Simulation summary

When the band of the O-H stretch of hydrogen-bonded OH bonded to Si (one mode per cell) at the reacting site before the step O-H* + O-Ru(EtCp)* → (O)2Ru* + EtCpH (earlier: Ru(EtCp)(dmpd) binds at O-H and loses dmpd as Hdmpd; dmpd = 2,4-dimethylpentadienyl) on OH-terminated amorphous SiO2 (4.1 OH nm⁻²) (1.5 nm² cell) is calculated with rev-vdW-DF2 (remark: such values missed their lab check in r2SCAN+rVV10; one small patch, and a learned potential made the glass), the harmonic wavenumber is 2647 cm⁻¹.